Calculated properties

formula  symmetry  theory  result
two-layer pseudowollastonite (CaSiO₃)  C2/c  HSE  theoretical least direct gap 6.58 eV; theoretical band gap with spin-orbit coupling 6.54 eV
MgFeVP₄O₁₄  P1  r2SCAN+U  field gradient Vzz (V) 7.82 ×10²¹ V/m²; field gradient's asymmetry (V) 0.72; quadrupole coupling size (V) 9.84 MHz; highest NQR line (V) 1.99 MHz
AgRuLa₄  F-43m  r²SCAN  nearest neighbours (La–Ru) 2.81 Å; nearest neighbours (Ag–Ag) 3.11 Å; nearest neighbours (La–Ag) 3.43 Å
maricite-type MnNaPO₄  -  r2SCAN+U  nearest neighbours (P–O) 1.53 Å; nearest neighbours (Mn–O) 2.07 Å; nearest neighbours (Na–O) 2.32 Å
PbB₄O₇  Pmn2₁  r²SCAN  bulk modulus 159 GPa
Ga₆ZrY  P4/mmm  r²SCAN  absorption of a small sphere in water (400 to 700 nm) 11 μm²/μm³; absorption of a small sphere in water (700 to 1350 nm) 4.7 μm²/μm³
EuH₄P₂O₈  P1  r2SCAN+rVV10  electrons per atom (filled shells, Eu 5d) 0.7; band centre from the valence band top (filled shells, Eu 5d) -8.06 eV; electrons per atom (filled shells, Eu 4f) 7.0; band centre from the valence band top (filled shells, Eu 4f) -0.07 eV; electrons per atom (filled shells, H 1s) 0.1; band centre from the valence band top (filled shells, H 1s) -9.55 eV
La₈Sb₄Te₃  C2/m  r2SCAN+rVV10  states at the Fermi level 0.54 per eV per atom
Au₄Ta₃  I4/mmm  r²SCAN  colour CIELAB (L*) 75; colour CIELAB (a*) 2; colour CIELAB (b*) 2; colour CIELAB (C*) 3
CsZnH3  P21/c  r2SCAN shifted to the HSE06 gap  refractive index at 589 nm (perpendicular to the bc plane) 1.74; refractive index at 589 nm (along c) 1.74; refractive index at 589 nm (along b) 1.75
MnSr₂O₃Br  P4/nmm  r2SCAN+U+rVV10  volume 16.6 Å³ per atom
MgZr3O  Cmcm  r²SCAN  resistivity times mean free path along worst axis 51.6 ×10⁻¹⁶ Ω m²